First-principles data

[r²SCAN] PbSb₂O₆ (P-31m): shear elastic modulus = 48 GPa, modulus of elasticity = 124 GPa
[r²SCAN] ZrAl₃ (P6₃/mmc): shear elastic modulus = 53 GPa, modulus of elasticity = 137 GPa; vs experiment: ZrAl3 (tetragonal, I4/mmm): Young's modulus 196 GPa
[r²SCAN] YPaC2 (I41/amd): shear elastic modulus = 89 GPa, modulus of elasticity = 224 GPa
[r²SCAN] Fe₂Co₆H (Fm-3m): shear elastic modulus = 78 GPa, modulus of elasticity = 206 GPa
[GGA-PBEsol] ZrWSi (P-62m): shear elastic modulus = 97 GPa, modulus of elasticity = 251 GPa
[r²SCAN] YCuGa₃ (I4mm): shear elastic modulus = 44 GPa, modulus of elasticity = 115 GPa
[r²SCAN] Ta2N3F (Amm2): shear elastic modulus = 68 GPa, modulus of elasticity = 179 GPa
[r²SCAN] Ta3Si (P42/n): shear elastic modulus = 96 GPa, modulus of elasticity = 252 GPa
[r²SCAN] Y₂O₂(O₂) (P31m): shear elastic modulus = 63 GPa, modulus of elasticity = 167 GPa
[r²SCAN] Mg₄As₂O₉ (P-3c1): shear elastic modulus = 96 GPa, modulus of elasticity = 241 GPa
[r²SCAN] ScHTe (P63/mmc): shear elastic modulus = 62 GPa, modulus of elasticity = 148 GPa
[r²SCAN] Hf₃Nb₂AlSn₃ (P6₃/mcm): shear elastic modulus = 86 GPa, modulus of elasticity = 212 GPa
[r²SCAN] YPt₂O₄ (I4₁/a): shear elastic modulus = 67 GPa, modulus of elasticity = 180 GPa
[GGA-PBEsol] Zr₆Ge₂B (P-62m): shear elastic modulus = 75 GPa, modulus of elasticity = 189 GPa
[r2SCAN+rVV10] InTe (Fm-3m): shear elastic modulus = 16 GPa, modulus of elasticity = 44 GPa
[r²SCAN] NaSi₂N₃ (P3₁): shear elastic modulus = 123 GPa, modulus of elasticity = 306 GPa
[r²SCAN] HfNiSi (Pnma): shear elastic modulus = 115 GPa, modulus of elasticity = 286 GPa
[r2SCAN+rVV10] TlInCl₂ (P4/mmm): shear elastic modulus = 11 GPa, modulus of elasticity = 29 GPa
[r2SCAN+rVV10] Hg₄InGa₇O₁₆ (C2/m): shear elastic modulus = 48 GPa, modulus of elasticity = 133 GPa
[r²SCAN] TiTa₈V (R-3m): shear elastic modulus = 53 GPa, modulus of elasticity = 145 GPa
[r²SCAN] MgTaOs₂ (Fm-3m): shear elastic modulus = 109 GPa, modulus of elasticity = 284 GPa
[r²SCAN] Ca₄SbTe₃ (Pm-3m): shear elastic modulus = 17 GPa, modulus of elasticity = 44 GPa
[r²SCAN] WB (Fm-3m): shear elastic modulus = 189 GPa, modulus of elasticity = 474 GPa; vs experiment: WB (β, orthorhombic Bf CrB-type, Cmcm): Young's modulus 608 GPa